According to LAK on r2SCAN geometries, beta-Ga2O3 (C2/m) containing 3.2×10²¹ molybdenum atoms per cubic centimeter in place of 8.33% of its gallium atoms (periodic supercell, dopant charge state q = 0, site next to 6 O, undoped r2SCAN cell parameters, SOC not included) (remark: not checked against measurements) has a mean energy of the minority-spin Mo d level in the conduction band (above the valence band edge) of 5.83 eV, a bottom of the minority-spin Mo d level in the conduction band (above the valence band edge) of 5.40 eV, a top of the minority-spin Mo d level in the conduction band (above the valence band edge) of 6.26 eV, a filling of the minority-spin Mo d level in the conduction band of 0.0 % and a share on Mo of the minority-spin Mo d level in the conduction band of 75 %. According to TASK on r2SCAN geometries, SnO2 (P42/mnm) doped on the Sn site at an atomic ratio Mo/(Mo+Sn) of 4.17% (1.1×10²¹ cm⁻³) (non-SOC calculation, ordered array of neutral impurities, host at its undoped r2SCAN lattice constants) (remark: not checked against measurements) has a mean energy of the minority-spin Mo d level in the conduction band (above the valence band edge) of 4.77 eV, a bottom of the minority-spin Mo d level in the conduction band (above the valence band edge) of 4.38 eV, a top of the minority-spin Mo d level in the conduction band (above the valence band edge) of 5.25 eV, a filling of the minority-spin Mo d level in the conduction band of 0.0 % and a share on Mo of the minority-spin Mo d level in the conduction band of 70 %.